Computed values

formula & space group & system & theory & result \\
\hline
orthorhombic Rh₂Sb (rhodium antimonide) & Pnma, orthorhombic & (100) facet, t_film = 5.7 Å & r2SCAN+D3(BJ)-ATM & work function 4.65 eV \\
La2Se2HF & P-6m2 & Ti substituting for La (next to 3 H), 1 in 8 & r2SCAN & net magnetic moment of the simulation cell (spin only) 1 Bohr magnetons \\